formula & space group & functional & states at the Fermi level [per eV per atom] \\
\hline
TiCuZn$_2$ & P4/mmm, no. 123 & r²SCAN & 0.38 \\